{"formula": "A-type La2O3", "case": "N-on-O substitution (NO), N↑ − N↓ equivalent to 0 μB at q = +5 and 1 μB at q = +4", "xc": "HSE06", "remark": "an unsure charge correction; such barriers missed their lab check, and real ones can be far lower", "Marcus activation energy for electron capture by the defect in charge state +5 [eV]": 1.27}
{"formula": "diamond cubic Si", "sg": "Fd-3m", "case": "Cr–B defect pair (Cr_i–B_Si), N↑ − N↓ equivalent to 4 μB at q = +1 and 5 μB at q = 0", "xc": "HSE06", "remark": "such barriers missed their lab check, and real ones can be far lower", "nonradiative hole capture barrier in the Marcus approximation, charge state 0 before capture [eV]": 0.03}
{"formula": "bixbyite In2O3", "sg": "Ia-3", "case": "Te on O's site, net spin 1 μB at charge +3 and 0 μB at charge +2, in a metastable form at charge +3", "xc": "r2SCAN", "remark": "it has rearranged away from the named sites; one charge is never the lowest (negative U); the host also self-traps holes; from an extrapolated curve; such barriers missed their lab check, and real ones can be far lower", "nonradiative hole capture barrier in the Marcus approximation, charge state +2 before capture [eV]": 0.12}
{"formula": "zinc-blende ZnS", "sg": "F-43m", "case": "Ag on Zn's site, net spin 1 μB at charge 0 and 0 μB at charge -1", "xc": "DD-r2SCAN", "remark": "such barriers missed their lab check, and real ones can be far lower", "nonradiative hole capture barrier in the Marcus approximation, charge state -1 before capture [eV]": 0.30}
{"formula": "monoclinic ZrO2", "sg": "P2_1/c", "case": "Sr-on-Zr substitution (SrZr), total spin moment of 0 μB in the 0 charge state and 1 μB in the -1 charge state, with a metastable structure in the 0 charge state", "xc": "HISS", "remark": "one charge is never the lowest (negative U); the carrier changes its orbital on the way; the host also self-traps holes; from an extrapolated curve; such barriers missed their lab check, and real ones can be far lower", "nonradiative hole capture barrier in the Marcus approximation, charge state -1 before capture [eV]": 0.23}
{"formula": "wurtzite GaN", "case": "vacancy–O defect pair (VGa–ON), N↑ − N↓ equivalent to 1 μB at q = +1 and 2 μB at q = 0", "xc": "HSE06", "remark": "the spin is unsure; may be a broken-symmetry spin state; the carrier's state changes on the way, so the curve is extrapolated; the carrier changes its orbital on the way; such barriers missed their lab check, and real ones can be far lower", "Marcus activation energy for electron capture by the defect in charge state +1 [eV]": 1.54}
{"formula": "zinc-blende InP", "sg": "F-43m", "case": "Mn-on-In substitution (MnIn), N↑ − N↓ equivalent to 4 μB at q = 0 and 5 μB at q = -1", "xc": "DD-r2SCAN", "remark": "depends on the cell's size; such barriers missed their lab check, and real ones can be far lower", "nonradiative hole capture barrier in the Marcus approximation, charge state -1 before capture [eV]": 0.12}
{"formula": "4H-SiC", "case": "vacancy–N defect pair (VC–NC), C h site and C k site, spin polarization 0 μB at q=+1, 1 μB at q=0, metastable atomic arrangement at q=0", "xc": "DD-r2SCAN", "remark": "a lower electronic state was found; such barriers missed their lab check, and real ones can be far lower", "Marcus activation energy for electron capture by the defect in charge state +1 [eV]": 0.11, "height of the crossing point above the initial-state minimum in the configuration coordinate diagram, hole capture at q = 0 [eV]": 1.78, "nonradiative hole capture barrier in the Marcus approximation, charge state 0 before capture [eV]": 0.97}